CuVO3F (P-1, No. 2) / r²SCAN and HSE06 / ε_inf: 4.92 / ε_0 − ε_∞: 16.2 / index of refraction: 2.22 / birefringence: 0.315 / normal-incidence reflectivity from ε_∞: 0.143 / electronic polarizability: 8.84 Å³ per formula unit
KTcCl3 (C2/c) / HSE06 / ε_inf: 3.33 / index of refraction: 1.83 / birefringence: 0.104 / normal-incidence reflectivity from ε_∞: 0.085 / electronic polarizability: 12.8 Å³ per formula unit
Ca3TeS2 (P-3m1, No. 164) / HSE06 / ε_inf: 5.04 / index of refraction: 2.24 / birefringence: 0.035 / normal-incidence reflectivity from ε_∞: 0.147 / electronic polarizability: 21.1 Å³ per formula unit
BaInAlF6 (P3m1, No. 156) / HSE06 / ε_inf: 2.75 / index of refraction: 1.66 / birefringence: 0.041 / normal-incidence reflectivity from ε_∞: 0.061 / electronic polarizability: 11.5 Å³ per formula unit
BiB2O4(OH) (P31) / HSE06 / ε_inf: 3.77 / index of refraction: 1.94 / birefringence: 0.000 / normal-incidence reflectivity from ε_∞: 0.103 / electronic polarizability: 9.89 Å³ per formula unit
antimony selenoiodide (Pnma, No. 62) / r²SCAN and r²SCAN+rVV10 / ε_inf: 9.77 / ε_0 − ε_∞: 52.5 / index of refraction: 3.13 / birefringence: 0.914 / normal-incidence reflectivity from ε_∞: 0.265 / electronic polarizability: 17.1 Å³ per formula unit
AlSiO3(OH) (P21/c) / HSE06 / ε_inf: 3.01 / index of refraction: 1.74 / birefringence: 0.021 / normal-incidence reflectivity from ε_∞: 0.072 / electronic polarizability: 5.17 Å³ per formula unit [observed: AlSiO3(OH) (pianlinite): refractive index = 1.539 (at 589 nm, single value)]
aluminum selenide (Cc, No. 9) / r²SCAN and r²SCAN+rVV10 / ε_inf: 5.50 / ε_0 − ε_∞: 2.60 / index of refraction: 2.35 / birefringence: 0.035 / normal-incidence reflectivity from ε_∞: 0.162 / electronic polarizability: 17.7 Å³ per formula unit
MgMnSiO5 (P-1, No. 2) / HSE06 / ε_inf: 4.48 / index of refraction: 2.12 / birefringence: 0.246 / normal-incidence reflectivity from ε_∞: 0.128 / electronic polarizability: 10.1 Å³ per formula unit
calcium arsenate fluoride (P-1, No. 2) / HSE06 / ε_inf: 2.86 / index of refraction: 1.69 / birefringence: 0.015 / normal-incidence reflectivity from ε_∞: 0.066 / electronic polarizability: 25.6 Å³ per formula unit [observed: Ca5(AsO4)3F (svabite, P63/m): refractive index = 1.706 (single crystal, at 589 nm, in the basal plane, natural mineral)]
BaAlRuO6 (P312, No. 149) / HSE06 / ε_inf: 4.52 / index of refraction: 2.13 / birefringence: 0.232 / normal-incidence reflectivity from ε_∞: 0.130 / electronic polarizability: 16.2 Å³ per formula unit
AgPS2 (C2/c, No. 15) / HSE06 / ε_inf: 5.97 / index of refraction: 2.44 / birefringence: 0.336 / normal-incidence reflectivity from ε_∞: 0.176 / electronic polarizability: 13.3 Å³ per formula unit
Ba2CaAs2 (P2_1/c, No. 14) / HSE06 / ε_inf: 6.96 / index of refraction: 2.64 / birefringence: 0.045 / normal-incidence reflectivity from ε_∞: 0.203 / electronic polarizability: 27.9 Å³ per formula unit
AlB12C2 (Cm, No. 8) / HSE06 / ε_inf: 12.2 / index of refraction: 3.50 / birefringence: 0.697 / normal-incidence reflectivity from ε_∞: 0.308 / electronic polarizability: 21.7 Å³ per formula unit
Mg3CdO4 (Pmmm, No. 47) / r2SCAN / ε_inf: 3.57 / ε_0 − ε_∞: 12.6 / index of refraction: 1.89 / birefringence: 0.049 / normal-incidence reflectivity from ε_∞: 0.095 / electronic polarizability: 9.17 Å³ per formula unit
LaP3O9 (C2221) / r2SCAN / ε_inf: 2.65 / ε_0 − ε_∞: 4.60 / index of refraction: 1.63 / birefringence: 0.054 / normal-incidence reflectivity from ε_∞: 0.057 / electronic polarizability: 15.5 Å³ per formula unit [observed: LaP3O9 (amorphous): refractive index = 1.6 (at 546.1 nm)]
T′-neodymium cuprate / r²SCAN and HSE06 / ε_inf: 4.72 / ε_0 − ε_∞: 11.6 / index of refraction: 2.17 / birefringence: 0.268 / normal-incidence reflectivity from ε_∞: 0.136 / electronic polarizability: 12.6 Å³ per formula unit
LiSrN (P4_2/mmc, No. 131) / HSE06 / ε_inf: 5.33 / index of refraction: 2.31 / birefringence: 0.201 / normal-incidence reflectivity from ε_∞: 0.156 / electronic polarizability: 7.61 Å³ per formula unit
half-Heusler HfCoBi (F-43m) / r2SCAN / ε_inf: 18.2 / ε_0 − ε_∞: 8.35 / index of refraction: 4.27 / birefringence: 0.000 / normal-incidence reflectivity from ε_∞: 0.385 / electronic polarizability: 11.8 Å³ per formula unit
Se2O5 (P21/c) / r²SCAN and r²SCAN+rVV10 / ε_inf: 3.40 / ε_0 − ε_∞: 6.18 / index of refraction: 1.84 / birefringence: 0.338 / normal-incidence reflectivity from ε_∞: 0.088 / electronic polarizability: 11.3 Å³ per formula unit
CrSnGeO6 (P42nm) / HSE06 / ε_inf: 5.27 / index of refraction: 2.30 / birefringence: 0.047 / normal-incidence reflectivity from ε_∞: 0.155 / electronic polarizability: 12.9 Å³ per formula unit
lithium zirconium phosphate (R-3c, No. 167) / r2SCAN (remark: has imaginary modes) / ε_inf: 2.89 / index of refraction: 1.70 / birefringence: 0.010 / normal-incidence reflectivity from ε_∞: 0.067 / electronic polarizability: 22.8 Å³ per formula unit / frequency of the highest polar LO mode: 1244 1/cm
Ti2VO3(PO4) (P1, No. 1) / r²SCAN+U and HSE06 / ε_inf: 4.09 / ε_0 − ε_∞: 7.25 / index of refraction: 2.02 / birefringence: 0.160 / normal-incidence reflectivity from ε_∞: 0.114 / electronic polarizability: 15.9 Å³ per formula unit
WO(PO4) (Pna2_1, No. 33) / HSE06 / ε_inf: 4.29 / index of refraction: 2.07 / birefringence: 0.375 / normal-incidence reflectivity from ε_∞: 0.122 / electronic polarizability: 12.2 Å³ per formula unit
Li2CeP2 (P-3m1, No. 164) / HSE06 / ε_inf: 10.4 / index of refraction: 3.23 / birefringence: 0.654 / normal-incidence reflectivity from ε_∞: 0.278 / electronic polarizability: 18.0 Å³ per formula unit
goethite (FeO(OH)) (Pnma) / r²SCAN+U and HSE06 / ε_inf: 4.58 / ε_0 − ε_∞: 8.39 / index of refraction: 2.14 / birefringence: 0.066 / normal-incidence reflectivity from ε_∞: 0.132 / electronic polarizability: 4.53 Å³ per formula unit [observed: refractive index = 2.4 (goethite, at 589 nm), size of the birefringence = 0.14 (goethite, at 589 nm)]
corundum-type rhodium(III) oxide / r2SCAN / ε_inf: 14.2 / ε_0 − ε_∞: 2.03 / index of refraction: 3.77 / birefringence: 0.219 / normal-incidence reflectivity from ε_∞: 0.337 / electronic polarizability: 10.3 Å³ per formula unit
Mg2Ti3O8 (C2/m) / HSE06 / ε_inf: 4.22 / index of refraction: 2.05 / birefringence: 0.328 / normal-incidence reflectivity from ε_∞: 0.119 / electronic polarizability: 17.4 Å³ per formula unit
CrB2O4 (C2/c, No. 15) / r²SCAN+U and HSE06 / ε_inf: 3.33 / ε_0 − ε_∞: 4.75 / index of refraction: 1.83 / birefringence: 0.048 / normal-incidence reflectivity from ε_∞: 0.085 / electronic polarizability: 6.08 Å³ per formula unit
Ca2Al2O5 (Fmmm) / r2SCAN / ε_inf: 3.20 / ε_0 − ε_∞: 7.61 / index of refraction: 1.79 / birefringence: 0.023 / normal-incidence reflectivity from ε_∞: 0.080 / electronic polarizability: 10.3 Å³ per formula unit
Sr4LaO(BO3)3 (Cm, No. 8) / r2SCAN / ε_inf: 3.00 / ε_0 − ε_∞: 7.44 / index of refraction: 1.73 / birefringence: 0.029 / normal-incidence reflectivity from ε_∞: 0.072 / electronic polarizability: 25.0 Å³ per formula unit
Rb4Fe2S5 (P-1) / r²SCAN+rVV10 and HSE06 / ε_inf: 3.96 / ε_0 − ε_∞: 3.99 / index of refraction: 1.99 / birefringence: 0.294 / normal-incidence reflectivity from ε_∞: 0.110 / electronic polarizability: 36.8 Å³ per formula unit